compound & space group & theory & remark & highest zone-center phonon frequency [cm⁻¹] \\
\hline
Al4NbMo & P2 & PET-MAD-S 1.6 (machine-learned potential) & without LO-TO splitting & 375 \\